monoclinic Ga<sub>5</sub>AlP<sub>3</sub>As<sub>3</sub> (space group Pm) / PBEsol / ΔE<sub>f</sub>: -0.38 eV atom⁻¹
MgZnAl4Se8 (space group F-43m) / SevenNet-l3i5 (machine-learned potential) / ΔE<sub>f</sub>: -0.88 eV atom⁻¹
ordered Hf<sub>0.5</sub>Zr<sub>0.5</sub>SnN<sub>2</sub>Cl<sub>2</sub>, freestanding sheet / LAK (remark: doubtful: it includes the strain energy of another functional's geometry) / ΔE<sub>f</sub>: -1.19 eV atom⁻¹
monoclinic TiWNi<sub>4</sub> (space group C2/m) / revPBE (remark: doubtful: it includes the strain energy of another functional's geometry) / ΔE<sub>f</sub>: -0.21 eV atom⁻¹
rhombohedral ordered Sn<sub>0.2</sub>Si<sub>0.8</sub>C (space group R3m) / PBE+D3(BJ) (remark: doubtful: it includes the strain energy of another functional's geometry) / ΔE<sub>f</sub>: 0.03 eV atom⁻¹
Ta2PdS6 (space group C2/m) / PBE (remark: doubtful: it includes the strain energy of another functional's geometry) / ΔE<sub>f</sub>: -0.90 eV atom⁻¹
trigonal ordered AlP<sub>0.5</sub>Sb<sub>0.5</sub> (space group P3m1) / RPBE+D3 (remark: doubtful: it includes the strain energy of another functional's geometry) / ΔE<sub>f</sub>: -0.32 eV atom⁻¹
hexagonal HfRe<sub>2</sub> (space group P6<sub>3</sub>/mmc) / r²SCAN (remark: doubtful: it includes the strain energy of another functional's geometry) / ΔE<sub>f</sub>: -0.44 eV atom⁻¹
monoclinic ordered Ba<sub>0.5</sub>Sr<sub>1.5</sub>OI<sub>2</sub> (space group Cm) / PBE+D3 (remark: doubtful: it includes the strain energy of another functional's geometry) / ΔE<sub>f</sub>: -2.36 eV atom⁻¹
CoCu (space group P-6m2) / r²SCAN (remark: doubtful: it includes the strain energy of another functional's geometry) / ΔE<sub>f</sub>: 0.12 eV atom⁻¹
TaNbB2 (space group Amm2) / PBEsol / ΔE<sub>f</sub>: -0.87 eV atom⁻¹
V2NbBC2 (space group P3m1) / MACE-MPA-0 (machine-learned potential) / ΔE<sub>f</sub>: -0.45 eV atom⁻¹